Simulation summary

Calculations on interstitial H near the interface of SiO2 on Si(001) under 1.5% biaxial tension (distance to interface 1 = 5.5 Å, in a-SiO2, CN(O) = 1 at q = +1, CN(Si) = 1 at q = -1) with HSE (remark: one site in one model; a metastable level; this method missed its lab check) yield a transition level above valence band of Si (0/-1) of 0.04 eV, a transition level below conduction band of Si (0/-1) of 0.83 eV, a transition level above valence band of amorphous SiO2 (0/-1) of 3.92 eV and a transition level below conduction band of amorphous SiO2 (0/-1) of 3.55 eV.
Calculations on the reaction Ru(tmm)(CO)3 → C7H5O3Ru* + H* (by C-H scission; Ru(tmm)(CO)3 = tricarbonyl(trimethylenemethane)ruthenium) at a full inhibitor layer of butanethiol (bound by BuSH → C4H9S* + ½ H2; 5.7 per nm²) on clean (0001) facet of Ru (A = 1.57 nm², P = 10 Pa) with transition-state theory on optB88-vdW//r2SCAN+rVV10 (remark: not checked against measurements; from a constrained structure, not a true saddle; the final products' energy is unknown; the inhibitors move aside, over an unknown barrier; with estimated vibrations) yield a log10 of the net rate per site in s⁻¹, ignoring competing reactions (150 °C) of -54.8, a log10 of the net rate per site in s⁻¹, ignoring competing reactions (250 °C) of -44.6 and a log10 of the net rate per site in s⁻¹, ignoring competing reactions (350 °C) of -37.6.
With HSE06 ΔSCF on r2SCAN geometries, we obtain for an In atom (with a share of the trapped electrons; neighbours O at 2.11, 2.17, 2.28 and 2.58 Å; nearest metal In at 2.79 Å; 2.97 Å from the defect) at an O vacancy holding one H (charge -1; as H on metal; the missing O was bonded to 3 In and 1 Ga; nearest metals Ga at 1.6 Å, In at 2.3 Å, In at 2.6 Å, In at 3.0 Å and In at 3.6 Å) in amorphous indium gallium oxide with an atomic In:Ga ratio of 3:1 (remark: not checked against measurements; a learned potential made the glass; it may ionize in a larger cell; metals trap two of the electrons, and in HSE06 such forms are almost never as stable as charge +1; without the cell's charged background, about 0.2 eV higher per unit of positive charge) a core-level In 3d binding-energy shift (relative to its element's mean in the defect-free film) of -0.63 eV.
With PBEsol on r2SCAN geometries, we obtain for vacancy-mediated Cu diffusion in B2Hf (P6/mmm) (substituting for Hf, as a complex with a vacant Hf site) (remark: the same calculation in r2SCAN missed its lab check; may not be converged with the cell's size; an upper bound) an activation energy of diffusion at a fixed vacancy concentration of 4.79 eV.